With GGA-PBEsol, we obtain for CrAu4 (I4/m) a volume of 16.4 Å³ per atom. Calculations on tetragonal Sn3Ge3Se5Te (P4mm, #99) with AM05 (remark: doubtful: the gap is so narrow that the bands may be crossed or inverted) yield a calculated band gap of 0.09 eV. Calculations on monoclinic Cu2ZnGa2S5 (Cm, #8) ((010)-plane biaxial strain: +1.2%) with GGA-PBEsol yield an electron effective mass of 0.12 electron masses. Calculations on rhombohedral La2Ni17 (R-3m, #166) with HSE yield a calculated band gap of 0.00 eV. With r²SCAN+rVV10, we obtain for Ti2NbMoSe8 (Cm) (+0.5% biaxial strain in the (100) plane) a calculated band gap of 0.00 eV. With GGA-PBEsol, we obtain for tetragonal Sc2AgCu2 (I4/mmm, #139) a lowest optical phonon at the zone centre (negative if imaginary) of 104.5 cm⁻¹. With PET-OMAD-S (machine-learned potential), we obtain for orthorhombic SnCdZnSe3 (Imm2, #44) a volume of 28.6 Å³ per atom. With GGA-PBEsol, we obtain for tetragonal Hg2Zn5S7 (I-4m2, #119) ((001)-plane biaxial strain: -3%) a hole mass (harmonic mean over directions) of 0.311 m_e, an energy relative to the unstrained cell of 9.331 meV/atom and a mean in-plane stress, positive in tension of -2.456 GPa.